Computed values

## Cu2TlAlSe3S (space group #1)
HSEsol results
energy of mixing ΔE_mix (reference states: Cu2TlAlSe4 and Cu2TlAlS4, both in space group I-4): 2.534 meV/atom